compound & symmetry & case & functional & remark & density of states within about 0.4 eV of the Fermi level [states/eV per atom] \\
\hline
C11b PdTi$_2$ & - & Bi$_{\mathrm{Ti}}$, 10% Bi substitution & r2SCAN & - & 0.750 \\
211 MAX phase AlNb$_2$C & - & Ca$_{\mathrm{Nb}}$, 6.25% Ca substitution & OFR2 & - & 0.364 \\
tetragonal Ga$_4$Zn$_3$PtBa$_2$ & P$\bar{4}$m2, tetragonal & neutral V$_{\mathrm{Ga}}$ (site 2 of 3), 30-atom supercell & r2SCAN+SOC & - & 0.451 \\
NbPt5Cu2 & C2/m & - & PBEsol & doubtful: it relaxed to a cell whose proportions differ from the given one's by over 8% & 0.633 \\
Ta2Ni3 & P4/nmm & Hf substituting for Ta (10-fold site), 1 in 16 & HISS & - & 0.294 \\
trigonal Hf$_3$S$_4$Te$_2$ & P3m1, trigonal & Ta$_{\mathrm{Hf}}$ (site 2 of 3), 1 in every 12 substituted & EV93 & - & 0.275 \\
RuPtO4 & I41md & neutral Ru vacancy, 24-atom cell & HSE06 & - & 0.197 \\
A15 IrTi$_3$ & - & Zr$_{\mathrm{Ir}}$, 1 in every 8 substituted & PBEsol & - & 1.327 \\
Pd5Ge & C2/m & Pt substituting for Pd (next to 2 Ge and 9 Pd), 1 in 30 & LDA & - & 0.758 \\
cubic perovskite NbBaO$_3$ & - & Ti$_{\mathrm{Nb}}$, 12.5% Ti substitution & optB86b-vdW & - & 0.271 \\
tetragonal TaSiGe$_2$ & P$\bar{4}$m2, tetragonal & - & BEEF-vdW & - & 0.760 \\
γ-titanium monoaluminide & - & Co$_{\mathrm{Al}}$, 1 in every 16 substituted & HSE06 & doubtful: the cells may be in different spin or electronic states, so their differences needn't come from the stated change & 0.460 \\